Calculated properties

formula & case & theory & remark & result \\
\hline
a-InZnO (In:Zn = 1:2) & O atom (bonded to 2 In and 3 Zn at 2.00 to 2.49 Å), melt-quench model no. 3, without defects & r2SCAN & such values missed their lab check; a learned potential made the glass & C_Q (e²qQ/h) of ¹⁷O 3.15 MHz; electric-field-gradient (EFG) asymmetry η 0.30 \\
a-InGaO (In:Ga = 2:1) & O atom (bonded to 2 In and 2 Ga; 3.70 Å from the defect) at an O vacancy (charge +2; the missing O was bonded to 3 In and 1 Ga; nearest metals Ga at 1.8 Å, In at 2.1 Å, In at 2.1 Å, In at 2.6 Å and Ga at 3.8 Å) & HSE06 on r2SCAN geometries & such values missed their lab check; a learned potential made the glass; includes a lasting rearrangement of the glass & C_Q (e²qQ/h) of ¹⁷O -1.47 MHz \\
a-InGaO (In:Ga = 1:2) & O atom (bonded to 3 In and 1 Ga at 1.99 to 2.20 Å), melt-quench model no. 4, without defects & r2SCAN & such values missed their lab check; a learned potential made the glass & C_Q (e²qQ/h) of ¹⁷O -1.41 MHz; electric-field-gradient (EFG) asymmetry η 0.78 \\
amorphous indium gallium zinc oxide with an atomic ratio of In:Ga:Zn = 1:2:1 & O atom (bonded to 1 Ga and 2 Zn; 3.16 Å from the defect) at an O vacancy (charge +2; the missing O was bonded to 1 In and 2 Ga; nearest metals Ga at 2.0 Å, In at 2.4 Å, Ga at 3.0 Å, Ga at 3.1 Å and Ga at 3.2 Å) & HSE06 on r2SCAN geometries & such values missed their lab check; a learned potential made the glass & C_Q (e²qQ/h) of ¹⁷O 4.06 MHz \\
a-GaZnO (Ga:Zn = 1:2) & O atom (bonded to 1 Ga and 3 Zn; 2.24 Å from the defect) at interstitial H (charge -1; as a hydroxyl; nearest metals Zn at 2.2 Å, Zn at 2.4 Å, Zn at 2.4 Å, Zn at 2.4 Å and Zn at 2.7 Å) & HSE06 on r2SCAN geometries & such values missed their lab check; a learned potential made the glass; metals trap two of the electrons, and in HSE06 such forms are almost never as stable as charge +1; includes a lasting rearrangement of the glass & C_Q (e²qQ/h) of ¹⁷O -2.71 MHz \\
a-InZnO (In:Zn = 1:3) & O atom (bonded to 1 In and 3 Zn; 2.55 Å from the defect) at an O vacancy (charge +2; the missing O was bonded to 1 In and 3 Zn; nearest metals Zn at 2.2 Å, Zn at 2.2 Å, In at 2.6 Å, Zn at 2.6 Å and Zn at 3.5 Å) & r2SCAN & such values missed their lab check; a learned potential made the glass & C_Q (e²qQ/h) of ¹⁷O -2.28 MHz; electric-field-gradient (EFG) asymmetry η 0.79 \\
amorphous indium gallium zinc oxide with an atomic ratio of In:Ga:Zn = 3:2:1 & O atom (bonded to 1 In, 1 Ga and 2 Zn; 3.30 Å from the defect) at an O vacancy holding one H (charge -1; as H on metal; the missing O was bonded to 2 In, 1 Ga and 1 Zn; nearest metals Zn at 1.8 Å, Ga at 2.0 Å, In at 2.2 Å, In at 2.6 Å and In at 3.3 Å) & LAK on r2SCAN geometries & such values missed their lab check; a learned potential made the glass; it may ionize in a larger cell; metals trap two of the electrons, and in HSE06 such forms are almost never as stable as charge +1; includes a lasting rearrangement of the glass & C_Q (e²qQ/h) of ¹⁷O 2.12 MHz \\
amorphous Ga-Zn oxide (Ga:Zn = 1:1) & O atom (bonded to 2 Ga and 1 Zn; 3.59 Å from the defect) at an O vacancy holding one H (charge +1; as H on metal; the missing O was bonded to 1 Ga and 2 Zn; nearest metals Zn at 1.6 Å, Zn at 1.9 Å, Ga at 2.8 Å, Ga at 3.2 Å and Ga at 3.4 Å) & HSE06 on r2SCAN geometries & such values missed their lab check; a learned potential made the glass; includes a lasting rearrangement of the glass & C_Q (e²qQ/h) of ¹⁷O 5.84 MHz \\
amorphous indium gallium zinc oxide with an atomic ratio of In:Ga:Zn = 1:4:1 & O atom (bonded to 1 In, 2 Ga and 1 Zn at 1.97 to 2.31 Å), melt-quench model no. 4, without defects & HSE06 on r2SCAN geometries & such values missed their lab check; a learned potential made the glass & C_Q (e²qQ/h) of ¹⁷O 3.44 MHz \\
amorphous indium gallium zinc oxide with an atomic ratio of In:Ga:Zn = 1:1:4 & O atom (bonded to 1 In, 1 Ga and 2 Zn; 3.54 Å from the defect) at an O vacancy holding two H (charge +2; as one H on metal and a hydroxyl; the missing O was bonded to 2 In and 2 Zn; nearest metals In at 1.9 Å, Zn at 2.1 Å, Zn at 2.2 Å, Ga at 3.1 Å and In at 3.2 Å) & LAK on r2SCAN geometries & such values missed their lab check; a learned potential made the glass & C_Q (e²qQ/h) of ¹⁷O 1.72 MHz \\
amorphous In-Ga-Zn oxide (In:Ga:Zn = 2:3:1) & O atom (bonded to 2 In and 1 Ga; 2.76 Å from the defect) at an O vacancy holding one H (charge +1; as H on metal; the missing O was bonded to 2 In and 2 Ga; nearest metals In at 2.1 Å, Ga at 2.2 Å, Ga at 2.4 Å, In at 2.5 Å and Zn at 2.9 Å) & r2SCAN & such values missed their lab check; a learned potential made the glass & C_Q (e²qQ/h) of ¹⁷O 5.05 MHz; electric-field-gradient (EFG) asymmetry η 0.38 \\
amorphous In-Ga-Zn oxide (In:Ga:Zn = 2:1:3) & O atom (bonded to 4 Zn; 3.44 Å from the defect) at interstitial H (charge +1; as a hydroxyl; nearest metals Zn at 2.4 Å, In at 2.7 Å, In at 2.7 Å, Zn at 2.9 Å and Zn at 3.0 Å) & r2SCAN & such values missed their lab check; a learned potential made the glass & C_Q (e²qQ/h) of ¹⁷O -2.38 MHz; electric-field-gradient (EFG) asymmetry η 0.59 \\
amorphous In-Ga-Zn oxide (In:Ga:Zn = 10:1:1) & O atom (bonded to 3 In and 1 Zn; 3.37 Å from the defect) at an O vacancy (charge 0; the missing O was bonded to 3 In and 1 Zn; nearest metals In at 2.1 Å, In at 2.1 Å, Zn at 2.6 Å, In at 2.9 Å and Zn at 3.7 Å) & r2SCAN & such values missed their lab check; a learned potential made the glass & C_Q (e²qQ/h) of ¹⁷O 3.05 MHz; electric-field-gradient (EFG) asymmetry η 0.76 \\
amorphous indium gallium zinc oxide with an atomic ratio of In:Ga:Zn = 2:1:1 & O atom (bonded to 2 In, 1 Ga and 1 Zn; to 1 In, 1 Ga and 1 Zn without the defect; 2.54 Å from the defect) at an O vacancy with one H 3.7 Å away (charge -1; as H on metal; the missing O was bonded to 1 In, 1 Ga and 1 Zn; the metals nearest to the vacant site are In at 2.2 Å, In at 2.6 Å, Ga at 3.3 Å, Zn at 3.6 Å and Ga at 3.8 Å) & r2SCAN & such values missed their lab check; a learned potential made the glass; it may ionize in a larger cell; metals trap two of the electrons, and in HSE06 such forms are almost never as stable as charge +1; includes a lasting rearrangement of the glass & C_Q (e²qQ/h) of ¹⁷O -3.40 MHz; electric-field-gradient (EFG) asymmetry η 0.73 \\
amorphous indium gallium zinc oxide with an atomic ratio of In:Ga:Zn = 5:1:6 & O atom (bonded to 2 In and 1 Ga; 3.77 Å from the defect) at an O vacancy with one H 2.6 Å away (charge -1; as H on metal; the missing O was bonded to 2 In and 2 Zn; the metals nearest to the vacant site are In at 1.6 Å, In at 1.9 Å, Zn at 2.6 Å, Zn at 2.7 Å and Zn at 2.9 Å) & LAK on r2SCAN geometries & such values missed their lab check; a learned potential made the glass; it may ionize in a larger cell; metals trap two of the electrons, and in HSE06 such forms are almost never as stable as charge +1 & C_Q (e²qQ/h) of ¹⁷O -5.20 MHz \\
a-GaZnO (Ga:Zn = 2:1) & O atom (bonded to 2 Ga and 1 Zn; 3.78 Å from the defect) at interstitial H (charge -1; as H on metal; nearest metals Ga at 1.5 Å, Ga at 3.3 Å, Zn at 3.3 Å, Ga at 3.3 Å and Ga at 3.4 Å) & HSE06 on r2SCAN geometries & such values missed their lab check; a learned potential made the glass; usually not the lowest form at this charge; includes a lasting rearrangement of the glass & C_Q (e²qQ/h) of ¹⁷O 4.75 MHz \\
amorphous Ga2O3 & O atom (bonded to 3 Ga at 1.81 to 2.00 Å), defect-free, quenched sample 5 & HSE06 on r2SCAN geometries & such values missed their lab check; a learned potential made the glass & C_Q (e²qQ/h) of ¹⁷O 5.47 MHz \\
a-GaZnO (Ga:Zn = 1:5) & O atom (bonded to 1 Ga and 3 Zn; 2.80 Å from the defect) at an O vacancy holding one H (charge +1; as H on metal; the missing O was bonded to 1 Ga and 3 Zn; nearest metals Ga at 1.7 Å, Zn at 2.0 Å, Zn at 2.3 Å, Zn at 2.4 Å and Zn at 3.4 Å) & HSE06 on r2SCAN geometries & such values missed their lab check; a learned potential made the glass & C_Q (e²qQ/h) of ¹⁷O 2.01 MHz \\
a-InZnO (In:Zn = 2:1) & O atom (bonded to 2 In and 1 Zn; to 3 In and 1 Zn without the defect; 1.60 Å from the defect) at an O vacancy (charge +2; the missing O was bonded to 3 In and 1 Zn; nearest metals In at 2.3 Å, In at 2.5 Å, In at 2.6 Å, In at 2.8 Å and Zn at 2.9 Å) & HSE06 on r2SCAN geometries & such values missed their lab check; a learned potential made the glass; includes a lasting rearrangement of the glass & C_Q (e²qQ/h) of ¹⁷O -4.92 MHz \\
amorphous In-Zn oxide (In:Zn = 1:1) & O atom (bonded to 1 In and 3 Zn; 3.66 Å from the defect) at an O vacancy (charge 0; the missing O was bonded to 1 In and 3 Zn; nearest metals In at 1.9 Å, Zn at 2.0 Å, Zn at 2.3 Å, Zn at 2.4 Å and In at 2.9 Å) & r2SCAN & such values missed their lab check; a learned potential made the glass; it may ionize in a larger cell & C_Q (e²qQ/h) of ¹⁷O 1.70 MHz; electric-field-gradient (EFG) asymmetry η 0.38 \\
amorphous In-Ga oxide (In:Ga = 1:1) & O atom (bonded to 2 In and 1 Ga; 3.04 Å from the defect) at two interstitial H from a split H2 (charge 0; as one H on metal and a hydroxyl; the metals nearest to either H are In at 1.8 Å, Ga at 2.3 Å, In at 2.7 Å, In at 2.7 Å and In at 2.8 Å) & HSE06 on r2SCAN geometries & such values missed their lab check; a learned potential made the glass & C_Q (e²qQ/h) of ¹⁷O 5.43 MHz \\
a-InGaO (In:Ga = 1:5) & O atom (bonded to 3 Ga at 1.84 to 1.92 Å), melt-quench model no. 6, without defects & r2SCAN & such values missed their lab check; a learned potential made the glass & C_Q (e²qQ/h) of ¹⁷O 6.34 MHz; electric-field-gradient (EFG) asymmetry η 0.28 \\
amorphous Ga-Zn oxide (Ga:Zn = 5:1) & O atom (bonded to 3 Ga; to 4 Ga without the defect; 3.05 Å from the defect) at an O vacancy (charge +2; the missing O was bonded to 3 Ga; nearest metals Ga at 1.6 Å, Ga at 2.2 Å, Ga at 2.6 Å, Ga at 3.3 Å and Ga at 3.4 Å) & LAK on r2SCAN geometries & such values missed their lab check; a learned potential made the glass; includes a lasting rearrangement of the glass; the sign means little, as η is near 1 & C_Q (e²qQ/h) of ¹⁷O -4.14 MHz \\
amorphous indium gallium zinc oxide with an atomic ratio of In:Ga:Zn = 1:3:6 & O atom (bonded to 1 Ga and 3 Zn at 1.93 to 2.07 Å), melt-quench model no. 7, without defects & HSE06 on r2SCAN geometries & such values missed their lab check; a learned potential made the glass & C_Q (e²qQ/h) of ¹⁷O 1.26 MHz \\
a-InGaZnO4 at a low density of 5.53 g/cm³ & O atom (bonded to 3 Ga; 3.15 Å from the defect) at an O vacancy with one H 4.3 Å away (charge +1; as H on metal; the missing O was bonded to 3 Ga and 1 Zn; the metals nearest to the vacant site are Ga at 2.1 Å, Zn at 2.2 Å, Ga at 2.4 Å, Ga at 2.5 Å and Ga at 3.1 Å) & HSE06 on r2SCAN geometries & such values missed their lab check; a learned potential made the glass; the structure isn't a minimum in HSE06 & C_Q (e²qQ/h) of ¹⁷O 5.67 MHz \\
a-InGaO (In:Ga = 3:1) & O atom (bonded to 2 In and 2 Ga at 1.94 to 2.34 Å), melt-quench model no. 7, without defects & r2SCAN & such values missed their lab check; a learned potential made the glass & C_Q (e²qQ/h) of ¹⁷O 2.22 MHz; electric-field-gradient (EFG) asymmetry η 0.47 \\
amorphous In-Zn oxide (In:Zn = 1:5) & O atom (bonded to 2 In and 2 Zn; 3.40 Å from the defect) at an O vacancy holding one H (charge -1; as H on metal; the missing O was bonded to 1 In and 3 Zn; nearest metals Zn at 1.6 Å, Zn at 1.9 Å, In at 2.1 Å, Zn at 2.5 Å and Zn at 3.1 Å) & r2SCAN & such values missed their lab check; a learned potential made the glass; it may ionize in a larger cell; metals trap two of the electrons, and in HSE06 such forms are almost never as stable as charge +1; the sign means little, as η is near 1 & C_Q (e²qQ/h) of ¹⁷O -2.67 MHz; electric-field-gradient (EFG) asymmetry η 0.90 \\
amorphous In-Ga-Zn oxide (In:Ga:Zn = 4:1:1) & O atom (bonded to 3 In and 1 Zn at 2.02 to 2.39 Å), defect-free, quenched sample 6 & HSE06 on r2SCAN geometries & such values missed their lab check; a learned potential made the glass & C_Q (e²qQ/h) of ¹⁷O -3.39 MHz \\
a-InZnO (In:Zn = 5:1) & O atom (bonded to 3 In and 1 Zn; 3.29 Å from the defect) at interstitial H (charge -1; as a hydroxyl; nearest metals In at 2.6 Å, In at 2.8 Å, In at 2.8 Å, In at 2.8 Å and In at 2.8 Å) & HSE06 on r2SCAN geometries & such values missed their lab check; a learned potential made the glass; it may ionize in a larger cell; metals trap two of the electrons, and in HSE06 such forms are almost never as stable as charge +1; includes a lasting rearrangement of the glass & C_Q (e²qQ/h) of ¹⁷O 2.79 MHz \\
amorphous In-Ga-Zn oxide (In:Ga:Zn = 2:1:2) & O atom (bonded to 1 In, 1 Ga and 2 Zn; 3.54 Å from the defect) at an O vacancy with one H 2.2 Å away (charge -1; as H on metal; the missing O was bonded to 2 In and 1 Zn; the metals nearest to the vacant site are Zn at 1.7 Å, In at 2.0 Å, In at 2.4 Å, Zn at 2.9 Å and Ga at 3.5 Å) & HSE06 on r2SCAN geometries & such values missed their lab check; a learned potential made the glass; metals trap two of the electrons, and in HSE06 such forms are almost never as stable as charge +1 & C_Q (e²qQ/h) of ¹⁷O -2.43 MHz \\
glassy In2O3 & O atom (bonded to 4 In at 2.10 to 2.43 Å), melt-quench model no. 5, without defects & r2SCAN & such values missed their lab check; a learned potential made the glass & C_Q (e²qQ/h) of ¹⁷O -2.85 MHz; electric-field-gradient (EFG) asymmetry η 0.42 \\
amorphous indium gallium zinc oxide with an atomic ratio of In:Ga:Zn = 4:2:3 & O atom (bonded to 3 In; 3.07 Å from the defect) at an O vacancy holding one H (charge -1; as H on metal; the missing O was bonded to 1 In, 1 Ga and 2 Zn; nearest metals Ga at 1.7 Å, Zn at 1.9 Å, Zn at 1.9 Å, In at 2.6 Å and Ga at 3.2 Å) & HSE06 on r2SCAN geometries & such values missed their lab check; a learned potential made the glass; metals trap two of the electrons, and in HSE06 such forms are almost never as stable as charge +1 & C_Q (e²qQ/h) of ¹⁷O 6.26 MHz \\